Calculated properties

Task: estimate the r²SCAN result for orthorhombic La$_{2}$Cu$_{5}$Ga$_{3}$ (space group Ibam).
Answer: width of the hyperbolic region 0.00 eV and average imaginary part of the interband relative permittivity (800–2500 nm) 45

Q: What does r²SCAN give for VNiRuRh (space group Pmmm)?
A: The PDOS(E$_{F}$) of vanadium 3d orbitals per eV per atom of V is 0.42, the PDOS(E$_{F}$) of nickel 3d orbitals per eV per atom of Ni is 0.54, the PDOS(E$_{F}$) of ruthenium 4d orbitals per eV per atom of Ru is 0.79 and the PDOS(E$_{F}$) of rhodium 4d orbitals per eV per atom of Rh is 0.63.

Q: What does r²SCAN give for Mn3SiN (space group Cmcm)?
A: The PDOS(E$_{F}$) of manganese 3d orbitals per eV per atom of Mn is 0.61, the PDOS(E$_{F}$) of silicon 3p orbitals per eV per atom of Si is 0.23 and the PDOS(E$_{F}$) of nitrogen 2p orbitals per eV per atom of N is 0.11.

Task: estimate the r²SCAN+rVV10 result for LaAg3(CN)6·3H2O (space group P63/mcm).
Answer: energy separation between the two highest valence bands 0.00 eV

Q: What does r²SCAN+rVV10 give for Rb₃Sc₂UTe₆ (space group C2/m, No. 12)?
A: The net magnetization is 0.2 μB per atom.

Task: estimate the r²SCAN+U result for K4InPu3O12 (space group P-1).
Answer: E$_{form}$ -2.5 eV atom⁻¹

Task: estimate the HSE result for monoclinic Ca$_{2}$CeHfAs$_{4}$ (space group P2/m).
Answer: calculated lowest direct bandgap 0.37 eV, calculated band-gap energy (incl. SOC) 0.32 eV and calculated lowest direct energy gap with spin–orbit effects 0.32 eV

Q: What does r²SCAN+rVV10 shifted to the HSE06 gap give for triclinic C$_{8}$H$_{24}$InPSi$_{2}$ (space group P$\bar{1}$)?
A: The principal refractive index at 589 nm (axis inclined 35° to c) is 1.76, the refractive index for 589 nm light polarised at an angle of 50° to the a-axis is 1.76 and the refractive index for 589 nm light polarised at an angle of 52° to the a-axis is 1.77.